{"formula": "Ga2AlB3N2P4", "sg": "Cm", "case": "+1.5% biaxial strain in the (001) plane", "xc": "GGA-PBEsol", "lowest zone-center optical phonon frequency (negative if imaginary) [cm^-1]": 83.52}